First-principles data

Calculations on Sc<sub>4</sub>SnO<sub>8</sub> (scandium tin oxide) [C2/m] (in the unit cell of Sc<sub>4</sub>GeO<sub>8</sub>) with r2SCAN (remark: without LO-TO splitting) yield a maximum zone-center phonon frequency (no LO-TO splitting) of 752 cm-1.

Calculations on LaGeNO<sub>2</sub> [Imma] with r2SCAN (remark: without LO-TO splitting) yield a maximum zone-center phonon frequency (no LO-TO splitting) of 788 cm-1.

Calculations on Sn<sub>4</sub>SSe<sub>2</sub>Te [P2/m] with r2SCAN (remark: without LO-TO splitting) yield a maximum zone-center phonon frequency (no LO-TO splitting) of 157 cm-1.

Calculations on HfZrN2O [I4mm] with MACE-MPA-0 (machine-learned potential) (remark: without LO-TO splitting) yield a maximum zone-center phonon frequency (no LO-TO splitting) of 656 cm-1.

With HSE06, we obtain for Rb<sub>2</sub>AuH<sub>5</sub> (rubidium gold hydride) [I4mm] (under biaxial strain of +3.6% in the (001) plane, other dimensions fixed) (remark: without LO-TO splitting) a maximum zone-center phonon frequency (no LO-TO splitting) of 2081 cm-1.

With PBEsol, we obtain for LuScIn4S8 [C2/m] (-2% biaxial strain in the (010) plane) (remark: without LO-TO splitting) a maximum zone-center phonon frequency (no LO-TO splitting) of 301 cm-1.

With HISS, we obtain for the Ti-Au compound TiAu<sub>5</sub> [P-62m] (remark: without LO-TO splitting) a maximum zone-center phonon frequency (no LO-TO splitting) of 207 cm-1.

With PBEsol, we obtain for Ti<sub>2</sub>GaC (titanium gallium carbide) [R3m] (remark: without LO-TO splitting) a maximum zone-center phonon frequency (no LO-TO splitting) of 668 cm-1.

With MACE-MPA-0 (machine-learned potential), we obtain for the Ti-Cu-Al compound Ti<sub>2</sub>CuAl<sub>3</sub> [R-3m] (under biaxial strain of +0.75% in the (11-20) plane) (remark: without LO-TO splitting) a maximum zone-center phonon frequency (no LO-TO splitting) of 456 cm-1.

With r2SCAN+D3(BJ), we obtain for LaH<sub>2</sub>I [R-3m] (strained +3% in shear between [11-20] and [1-100]) (remark: without LO-TO splitting) a maximum zone-center phonon frequency (no LO-TO splitting) of 1058 cm-1.

Calculations on LiGaSSe [I2<sub>1</sub>2<sub>1</sub>2<sub>1</sub>] (under biaxial strain of -1% in the (010) plane) with r2SCAN (remark: without LO-TO splitting) yield a maximum zone-center phonon frequency (no LO-TO splitting) of 369 cm-1.

With PBEsol, we obtain for the Ta-Pt compound TaPt [P4/nmm] (under biaxial strain of -1.5% in the (100) plane) (remark: without LO-TO splitting) a maximum zone-center phonon frequency (no LO-TO splitting) of 183 cm-1.